First-principles data

formula  system  functional  remark  standard Gibbs energy change at 25 °C [kJ/mol]
the aqueous conversion of [Ta(C6H6O7)(OH)3(H2O)] (distorted octahedral, singlet, ligand bound by 1 alcohol O and 1 carboxyl O, protonated at carboxyl O ×2) to [Ta(C6H5O7)(OH)2(H2O)] (octahedral, singlet, ligand bound by 1 alcohol O and 2 carboxyl O, protonated at carboxyl O)  balanced by liquid water; ligand, in any protonation state: citrate  PBE0-D3(BJ)/SMD//B3LYP-D4 with no outer waters  not checked against measurements  20.0
aqueous conversion of [B(C3H3O4)(OH)2(H2O)] (tetrahedral, singlet, ligand bound by 1 carboxyl O, protonated at carboxyl O) to [B(C3H3O4)(OH)2] (trigonal planar, singlet, ligand bound by 1 carboxyl O, protonated at carboxyl O)  balanced by liquid water; ligand, in any protonation state: malonate  PBE0-D3(BJ)/SMD//B3LYP-D4 with no outer waters  not checked against measurements  -12.7